crystal & theory & remark & result \\
\hline
lone Rh adatom at a B-type step edge on the Rh(111) surface & RPBE & the same calculation in r2SCAN+rVV10 missed its lab check on barriers & migration barrier on the upper terrace, by hopping 0.174 eV; Ea for hopping along the step foot 0.548 eV; hopping barrier for interlayer transport down the step, measured from the upper-edge site 0.479 eV; step-edge (Ehrlich–Schwoebel) barrier for interlayer hopping, descent saddle minus terrace saddle 0.323 eV; Ea for step descent by exchange (initial state at the upper step edge) 0.304 eV; Ehrlich–Schwoebel barrier for exchange (step-descent saddle energy minus terrace saddle energy) 0.148 eV \\
single Ru adatom at an Si-decorated B step of Ru(0001) (triangular microfacet, Si in every third edge site) & RPBE & the same calculation in r2SCAN+rVV10 missed its lab check on barriers; functionals disagree on its spin; the added element's arrangement is assumed & migration barrier on the upper terrace, by hopping 0.782 eV; Ea for hopping along the step foot 0.627 eV; hopping barrier for interlayer transport down the step, measured from the upper-edge site 0.658 eV; step-edge (Ehrlich–Schwoebel) barrier for interlayer hopping, descent saddle minus terrace saddle -0.020 eV; Ea for step descent by exchange (initial state at the upper step edge) 0.269 eV; Ehrlich–Schwoebel barrier for exchange (step-descent saddle energy minus terrace saddle energy) -0.408 eV \\
single Cu adatom at a close-packed step of Mo(110) & RPBE & the same calculation in r2SCAN+rVV10 missed its lab check on barriers & migration barrier on the upper terrace, by hopping 0.200 eV; Ea for hopping along the step foot 0.296 eV; hopping barrier for interlayer transport down the step, measured from the upper-edge site 0.410 eV; step-edge (Ehrlich–Schwoebel) barrier for interlayer hopping, descent saddle minus terrace saddle 0.288 eV; Ea for step descent by exchange (initial state at the upper step edge) 1.025 eV; Ehrlich–Schwoebel barrier for exchange (step-descent saddle energy minus terrace saddle energy) 0.903 eV \\
homoepitaxial Cu adatom at a close-packed step of Cu(100), Sb solute atoms sitting in every other site of the step edge & RPBE & the same calculation in r2SCAN+rVV10 missed its lab check on barriers; the adatom is metastable, as it's lower once it enters or rearranges the surface; it may sink or react before it hops; the added element's arrangement is assumed & migration barrier on the upper terrace, by hopping 0.501 eV; Ea for hopping along the step foot 0.349 eV; hopping barrier for interlayer transport down the step, measured from the upper-edge site 0.700 eV; step-edge (Ehrlich–Schwoebel) barrier for interlayer hopping, descent saddle minus terrace saddle 0.441 eV; Ea for step descent by exchange (initial state at the upper step edge) 0.085 eV; Ehrlich–Schwoebel barrier for exchange (step-descent saddle energy minus terrace saddle energy) -0.173 eV \\
isolated Ir adatom at an In-alloyed B-type step edge on Ir(111) (In in alternate edge sites) & r2SCAN+rVV10 & this method missed its lab check on barriers; the adatom is metastable, as it's lower once it enters or rearranges the surface; the added element's arrangement is assumed & migration barrier on the upper terrace, by hopping 0.359 eV; Ea for hopping along the step foot 0.846 eV; hopping barrier for interlayer transport down the step, measured from the upper-edge site 0.986 eV; step-edge (Ehrlich–Schwoebel) barrier for interlayer hopping, descent saddle minus terrace saddle 0.554 eV; Ea for step descent by exchange (initial state at the upper step edge) 0.331 eV; Ehrlich–Schwoebel barrier for exchange (step-descent saddle energy minus terrace saddle energy) -0.101 eV \\
individual Mo adatom at the Al(111) B-step with triangular microfacets & r2SCAN+rVV10 & this method missed its lab check on barriers; the adatom is metastable, as it's lower once it enters or rearranges the surface; it may sink or react before it hops; functionals disagree on its spin & migration barrier on the upper terrace, by hopping 0.155 eV; Ea for hopping along the step foot 0.185 eV \\
single Ru adatom at a close-packed step of fcc Co(100) & RPBE & the same calculation in r2SCAN+rVV10 missed its lab check on barriers; the adatom is metastable, as it's lower once it enters or rearranges the surface & migration barrier on the upper terrace, by hopping 0.783 eV; Ea for hopping along the step foot 0.313 eV; hopping barrier for interlayer transport down the step, measured from the upper-edge site 1.253 eV; step-edge (Ehrlich–Schwoebel) barrier for interlayer hopping, descent saddle minus terrace saddle 0.507 eV; Ea for step descent by exchange (initial state at the upper step edge) 0.724 eV; Ehrlich–Schwoebel barrier for exchange (step-descent saddle energy minus terrace saddle energy) -0.022 eV \\